{"compound": "Mg4GeSnO8", "space_group": "P3m1", "method": "SevenNet-0 (machine-learned potential)", "remark": "without LO-TO splitting", "highest Γ-point phonon frequency [1/cm]": 709}